Simulation summary

1. one-monolayer-thick NbOI₂ nanosheet adopting the NbOI₂ structure type, in a form with no polar shift, on the polar form's lattice: DFT (r2SCAN) (remark: not checked against measurements) energy relative to the polar form 45.67 meV per 8-atom cell